Sc6YInO12 [R-3, No. 148], using the Sc6YGaO12 cell parameters
functional: GGA-PBEsol
remark: without LO-TO splitting
top optical phonon: 673 cm⁻¹

CaMg5Ge2O2 [Imm2, No. 44]
functional: HSE
volume: 16 Å³ per atom